Computed values

crystal  symmetry  functional  remark  total-energy difference E − E_P4/ncc [meV atom⁻¹]
hexagonal tungsten trioxide  P6/mmm, #191  GGA-PBEsol  doubtful: it includes the strain energy of another functional's geometry  13.48
hexagonal tungsten triselenide  P6/mmm, #191  SevenNet-l3i5 (machine-learned potential)  -  209.7
WS3  P6/mmm  MACE-MPA-0 (machine-learned potential)  doubtful: it includes the strain energy of another functional's geometry  109.8